Calculated properties

Formula; Case; Theory; Remark; Result
amorphous InGaZnO4 cooled from the melt at 3 K/ps; "O atom (bonded to 1 In and 2 Ga; 3.15 Å from the defect) at an O vacancy (charge +2; the missing O was bonded to 2 Ga and 1 Zn; nearest metals Ga at 1.9 Å, Zn at 1.9 Å, Ga at 2.0 Å, Zn at 3.2 Å and Zn at 3.3 Å)"; LAK on r2SCAN geometries; "such values missed their lab check; a learned potential made the glass"; ¹⁷O NMR quadrupolar coupling parameter C_Q 5.55 MHz
Cu(hfac)2 adsorbed on Al-terminated θ-CuAl2(001); hfac: hexafluoroacetylacetonate; rev-vdW-DF2; -; "shortest copper-copper bond from adsorbate to surface 2.41 Å; d_min(Cu–Al), adsorbate Cu to surface Al 2.55 Å; d_min(O–Al), adsorbate O to surface Al 1.76 Å; d_min(C–Al), adsorbate C to surface Al 2.10 Å; d_min(F–Al), adsorbate F to surface Al 2.31 Å; largest Cu-O bond length inside the adsorbate 2.14 Å"